Relaxed structures from a DFT study of atomic N adsorbed on bare α-Al2O3(1-102)

They can include metastable forms and reference structures, such as a clean host or a free molecule. Learned potentials proposed many of the starting structures, and made any amorphous part.

A slab (Al60NO90, net moment 3 μB), relaxed in r2SCAN+rVV10 with the first 50 atoms held:
151
Lattice="10.7983 0 0 0.6738 11.2722 0 0 0 26" pbc="T T F"
O 1.942 0.214 5
O 6.597 0.615 5
O 8.556 2.468 5
O 2.412 2.869 5
O 4.371 4.723 5
O 9.026 5.123 5
O 10.985 6.977 5
O 4.841 7.378 5
O 6.8 9.231 5
O 0.657 9.632 5
Al 8.32 0.701 5.405
Al 1.066 1.7 5.405
Al 4.136 2.955 5.405
Al 7.68 3.955 5.405
Al 10.749 5.21 5.405
Al 3.495 6.209 5.405
Al 6.565 7.464 5.405
Al 10.109 8.464 5.405
Al 2.38 9.719 5.405
Al 5.924 10.718 5.405
O 10.227 0.906 5.92
O 4.373 1.151 5.92
O 6.042 3.16 5.92
O 10.987 3.405 5.92
O 1.858 5.415 5.92
O 6.802 5.66 5.92
O 8.472 7.669 5.92
O 2.618 7.914 5.92
O 4.287 9.924 5.92
O 9.231 10.169 5.92
Al 2.884 0.315 6.686
Al 6.163 1.457 6.686
Al 9.498 2.569 6.686
Al 1.978 3.712 6.686
Al 5.314 4.824 6.686
Al 8.592 5.966 6.686
Al 1.129 7.078 6.686
Al 4.408 8.221 6.686
Al 7.743 9.333 6.686
Al 11.021 10.475 6.686
O 7.975 1.323 7.135
O 1.775 1.754 7.135
O 3.791 3.577 7.135
O 8.389 4.008 7.135
O 10.404 5.831 7.135
O 4.204 6.263 7.135
O 6.22 8.086 7.135
O 10.818 8.517 7.135
O 2.035 10.34 7.135
O 6.633 10.772 7.135
O 5.487 1.725 8.411
O 10.095 2.151 8.412
O 1.302 3.979 8.412
O 5.91 4.406 8.411
O 7.916 6.234 8.412
O 1.725 6.66 8.412
O 3.731 8.489 8.412
O 8.338 8.915 8.412
O 10.345 10.743 8.412
O 4.153 11.169 8.412
Al 8.593 0.927 8.804
Al 1.106 2.051 8.805
Al 4.408 3.181 8.804
Al 7.719 4.306 8.804
Al 11.022 5.436 8.804
Al 3.534 6.561 8.804
Al 6.837 7.69 8.804
Al 10.148 8.816 8.804
Al 2.654 9.946 8.805
Al 5.961 11.07 8.803
O 7.096 0.096 9.497
O 1.235 0.346 9.501
O 2.912 2.349 9.499
O 7.848 2.599 9.497
O 9.526 4.604 9.497
O 3.663 4.854 9.498
O 5.341 6.859 9.497
O 10.277 7.109 9.498
O 1.156 9.114 9.498
O 6.092 9.363 9.498
Al 3.039 0.644 10.198
Al 6.352 1.768 10.19
Al 9.656 2.897 10.191
Al 2.166 4.021 10.192
Al 5.47 5.152 10.19
Al 8.78 6.277 10.19
Al 1.285 7.407 10.191
Al 4.595 8.532 10.191
Al 7.898 9.661 10.191
Al 11.21 10.785 10.192
O 4.85 0.543 10.581
O 9.458 0.97 10.583
O 0.667 2.796 10.585
O 5.274 3.225 10.581
O 7.279 5.053 10.582
O 1.088 5.479 10.583
O 3.094 7.307 10.583
O 7.702 7.734 10.583
O 9.707 9.561 10.583
O 3.517 9.988 10.584
O 2.378 0.938 11.875
O 6.971 1.371 11.859
O 8.984 3.196 11.86
O 2.784 3.626 11.861
O 4.798 5.449 11.86
O 9.398 5.882 11.86
O 0.614 7.704 11.86
O 5.214 8.133 11.86
O 7.227 9.96 11.861
O 1.028 10.39 11.861
Al 5.439 0.127 12.305
Al 8.781 1.238 12.307
Al 1.266 2.373 12.311
Al 4.595 3.491 12.305
Al 7.875 4.635 12.308
Al 0.411 5.745 12.308
Al 3.688 6.889 12.308
Al 7.025 7.999 12.308
Al 10.302 9.141 12.307
Al 2.843 10.263 12.312
O 10.57 1.543 13.075
O 4.722 1.791 13.06
O 6.387 3.8 13.072
O 0.532 4.043 13.073
O 2.201 6.053 13.074
O 7.146 6.298 13.075
O 8.813 8.307 13.073
O 2.961 8.553 13.075
O 4.631 10.554 13.07
O 9.572 10.807 13.075
Al 3.088 0.991 13.637
Al 6.623 1.998 13.582
Al 9.694 3.249 13.588
Al 2.438 4.251 13.589
Al 5.508 5.502 13.588
Al 9.052 6.503 13.589
Al 1.324 7.759 13.588
Al 4.867 8.755 13.588
Al 7.936 10.012 13.588
Al 0.676 11.01 13.589
O 6.386 0.229 13.995
O 8.345 2.081 13.993
O 2.197 2.487 13.999
O 4.162 4.333 13.994
O 8.818 4.735 13.994
O 10.775 6.589 13.994
O 4.632 6.988 13.994
O 6.59 8.844 13.997
O 11.241 9.242 13.994
O 2.397 11.094 13.998
N 3.997 0.735 15.679
